* SiO2 (space group Ima2), -0.8% biaxial strain in the (001) plane: GLLB-SC electron effective mass m* 0.67 m_e; vs experiment: SiO2 (amorphous): electron mass = 0.5 m_e (film, tunnelling effective mass, thermally grown thin oxide, Fowler-Nordheim tunnelling)
* BeCl2 (space group P-3m1): r²SCAN+D3(BJ) theoretical direct gap E$_g$,dir 6.939 eV